DFT results

crystal  case  theory  remark  result
Si→Sb substitution at the IrSi(001)/Si(111) junction interface  at a coverage of 0.65 × 10¹⁴ atoms cm⁻²  r2SCAN  the contact is strongly strained; the reference site may not be converged; an idealized interface; this method failed its lab check  energy of segregation from the silicon interior to the interface -0.74 eV; segregation energy from bulk IrSi -0.59 eV
substitutional Sb on the Si site at the C54-TiSi<sub>2</sub>(010)/Si(001) interface  at a coverage of 1.35 × 10¹⁴ atoms cm⁻²  HSE06  the contact is strongly strained; the reference site may not be converged; an idealized interface; the same calculation in r2SCAN failed its lab check  energy of segregation from the silicon interior to the interface -1.08 eV; E<sub>interface</sub> − E<sub>bulk</sub>(C54-TiSi<sub>2</sub>) of the dopant -0.54 eV; difference in impurity formation energy, bulk C54-TiSi<sub>2</sub> minus bulk Si -0.54 eV
As in place of Si at the interface of Ag(111) on Si(111)  0.65×10¹⁴ per cm²  r2SCAN  the reference site may not be converged; an idealized interface; this method failed its lab check  energy of segregation from the silicon interior to the interface -0.84 eV
Te in place of Si at the interface of NiSi2(110) on Si(110)  0.8×10¹⁴ per cm²  r2SCAN  an idealized interface; this method failed its lab check  energy of segregation from the silicon interior to the interface -1.09 eV; segregation energy from bulk NiSi<sub>2</sub> -1.61 eV; n-SBH shift relative to the undoped interface -0.09 eV
Sb in place of Ge or Si at the interface of CoSi2(001) on Si0.5Ge0.5(001)  1.62×10¹⁴ per cm²  HSE06  a nearly equal site gives another shift; the contact is strongly strained; an idealized interface; the same calculation in r2SCAN failed its lab check  segregation energy from bulk Si<sub>0.5</sub>Ge<sub>0.5</sub> -0.66 eV; segregation energy from bulk CoSi<sub>2</sub> -0.54 eV; solute energy within CoSi<sub>2</sub> referenced to that within Si<sub>0.5</sub>Ge<sub>0.5</sub> -0.12 eV
interfacial Sn occupying an Ge-or-Si site in the Ti<sub>5</sub>Si<sub>3</sub>(0001)/Si<sub>0.5</sub>Ge<sub>0.5</sub>(111) contact  at a coverage of 1.88 × 10¹⁴ atoms cm⁻²  r2SCAN  another sort of site lies lower; the contact is strongly strained; an idealized interface; this method failed its lab check  segregation energy from bulk Si<sub>0.5</sub>Ge<sub>0.5</sub> -0.70 eV; segregation energy from bulk Ti<sub>5</sub>Si<sub>3</sub> -0.89 eV; solute energy within Ti<sub>5</sub>Si<sub>3</sub> referenced to that within Si<sub>0.5</sub>Ge<sub>0.5</sub> 0.19 eV
interstitial O at the GaAs/Ge(110) interface  at a coverage of 1.46 × 10¹⁴ atoms cm⁻²  r2SCAN  -  energy of segregation from the germanium interior to the interface -0.22 eV; segregation energy from bulk GaAs -0.72 eV; transfer energy from bulk Ge to bulk GaAs 0.50 eV; band offset shift (GaAs − Ge) 0.04 eV
interstitial hydrogen atom at the interface of Al<sub>0.5</sub>Ga<sub>0.5</sub>As grown on (001)-oriented GaAs  at a coverage of 1.56 × 10¹⁴ atoms cm⁻²  HSE06  -  segregation energy from bulk GaAs -0.07 eV; segregation energy from bulk Al<sub>0.5</sub>Ga<sub>0.5</sub>As 0.07 eV; solute energy within Al<sub>0.5</sub>Ga<sub>0.5</sub>As referenced to that within GaAs -0.13 eV
Ga in place of Si at the interface of C54-TiSi2(111) on Si(001)  1.12×10¹⁴ per cm²  r2SCAN  the reference site may not be converged; an idealized interface; this method failed its lab check  energy of segregation from the silicon interior to the interface -0.97 eV; E<sub>interface</sub> − E<sub>bulk</sub>(C54-TiSi<sub>2</sub>) of the dopant -0.73 eV; difference in impurity formation energy, bulk C54-TiSi<sub>2</sub> minus bulk Si -0.24 eV
Sc in place of Al or Ga at the interface of Al0.25Ga0.75As on GaAs(001)  1.56×10¹⁴ per cm²  HSE06  -  segregation energy from bulk GaAs -0.05 eV; segregation energy from bulk Al<sub>0.25</sub>Ga<sub>0.75</sub>As 0.01 eV; solute energy within Al<sub>0.25</sub>Ga<sub>0.75</sub>As referenced to that within GaAs -0.06 eV; band offset shift (Al<sub>0.25</sub>Ga<sub>0.75</sub>As − GaAs) 0.00 eV
Zr in place of Ni at the interface of NiSi(101) on Si(111)  1.95×10¹⁴ per cm²  r2SCAN  another sort of site lies lower; a lone dopant may differ; an idealized interface; this method failed its lab check  segregation energy from bulk NiSi -2.29 eV; n-SBH shift relative to the undoped interface 0.09 eV
C in place of Si at the interface of NiSi2(110) on Si(110)  1.59×10¹⁴ per cm²  HSE06  another sort of site lies lower; an idealized interface; the same calculation in r2SCAN failed its lab check  energy of segregation from the silicon interior to the interface -0.30 eV; segregation energy from bulk NiSi<sub>2</sub> -2.95 eV; transfer energy from bulk Si to bulk NiSi<sub>2</sub> 2.65 eV; n-SBH shift relative to the undoped interface 0.05 eV
Sb in place of As at the interface of Al0.5Ga0.5As on GaAs(001)  1.56×10¹⁴ per cm²  HSE06  -  segregation energy from bulk GaAs 0.00 eV; segregation energy from bulk Al<sub>0.5</sub>Ga<sub>0.5</sub>As -0.13 eV; solute energy within Al<sub>0.5</sub>Ga<sub>0.5</sub>As referenced to that within GaAs 0.13 eV; band offset shift (Al<sub>0.5</sub>Ga<sub>0.5</sub>As − GaAs) 0.00 eV
Ge→S substitution at the TiGe<sub>2</sub>(010)/Ge(001) junction interface  at a coverage of 1.24 × 10¹⁴ atoms cm⁻²  r2SCAN  the contact is strongly strained; the reference site may not be converged; an idealized interface; this method failed its lab check  energy of segregation from the germanium interior to the interface -3.19 eV; segregation energy from bulk TiGe<sub>2</sub> -1.16 eV; transfer energy from bulk Ge to bulk TiGe<sub>2</sub> -2.03 eV
interfacial Se_Ge or Se_Si defect in the Si<sub>0.5</sub>Ge<sub>0.5</sub>/Si(111) heterostructure  at a coverage of 1.95 × 10¹⁴ atoms cm⁻²  HSE06  the alloy is an ordered stand-in  energy of segregation from the silicon interior to the interface 0.00 eV; segregation energy from bulk Si<sub>0.5</sub>Ge<sub>0.5</sub> 0.00 eV; transfer energy from bulk Si to bulk Si<sub>0.5</sub>Ge<sub>0.5</sub> 0.01 eV
substitutional Be impurity (Ge or Si site) at the Ge-on-Si(110) interface  at a coverage of 0.8 × 10¹⁴ atoms cm⁻²  r2SCAN  -  energy of segregation from the silicon interior to the interface -1.21 eV; energy of segregation from the germanium interior to the interface 0.16 eV
Cl as an interstitial at the interface of Si0.5Ge0.5 on Si(111)  0.65×10¹⁴ per cm²  r2SCAN  the alloy is an ordered stand-in  energy of segregation from the silicon interior to the interface -0.33 eV; segregation energy from bulk Si<sub>0.5</sub>Ge<sub>0.5</sub> 0.06 eV
TiC(111)/4H-SiC(0001) contact with interfacial W_Ti substitution  at a coverage of 3.05 × 10¹⁴ atoms cm⁻²  r2SCAN  an idealized interface; this method failed its lab check on Si and Ge  segregation energy from bulk TiC -0.17 eV; n-SBH shift relative to the undoped interface -0.05 eV
O in place of N at the interface of In0.25Ga0.75N on GaN(0001)  2.85×10¹⁴ per cm²  r2SCAN  -  segregation energy from bulk GaN -0.49 eV; segregation energy from bulk In<sub>0.25</sub>Ga<sub>0.75</sub>N 0.01 eV; solute energy within In<sub>0.25</sub>Ga<sub>0.75</sub>N referenced to that within GaN -0.50 eV
Si→Al substitution at the ScSi(010)/Si(001) junction interface  at a coverage of 1.69 × 10¹⁴ atoms cm⁻²  HSE06  a nearly equal site gives another shift; the reference site may not be converged; a lone dopant may differ; an idealized interface; the same calculation in r2SCAN failed its lab check  energy of segregation from the silicon interior to the interface -1.29 eV; segregation energy from bulk ScSi -0.98 eV; transfer energy from bulk Si to bulk ScSi -0.30 eV
interstitial Cl at the Si<sub>0.75</sub>Ge<sub>0.25</sub>/Si(001) interface  at a coverage of 0.84 × 10¹⁴ atoms cm⁻²  r2SCAN  the alloy is an ordered stand-in  energy of segregation from the silicon interior to the interface -0.06 eV; segregation energy from bulk Si<sub>0.75</sub>Ge<sub>0.25</sub> 0.04 eV
C54-TiSi<sub>2</sub>(311) contact on Si(111) with Pt_Ti at the interface  at a coverage of 1.3 × 10¹⁴ atoms cm⁻²  HSE06  another sort of site lies lower; the contact is strongly strained; an idealized interface; the same calculation in r2SCAN failed its lab check  E<sub>interface</sub> − E<sub>bulk</sub>(C54-TiSi<sub>2</sub>) of the dopant -1.49 eV
substitutional N at the SiO<sub>2</sub>/Si(111) interface, Si site, abrupt interface model  at a coverage of 0.65 × 10¹⁴ atoms cm⁻²  r2SCAN  another sort of site lies lower; an idealized interface; this method failed its lab check  energy of segregation from the silicon interior to the interface -1.07 eV
Ga- or In-site Al at the In<sub>0.25</sub>Ga<sub>0.75</sub>N-on-GaN(0001) interface  at a coverage of 0.71 × 10¹⁴ atoms cm⁻²  r2SCAN  -  segregation energy from bulk GaN -0.07 eV; segregation energy from bulk In<sub>0.25</sub>Ga<sub>0.75</sub>N 0.01 eV; band offset shift (In<sub>0.25</sub>Ga<sub>0.75</sub>N − GaN) 0.01 eV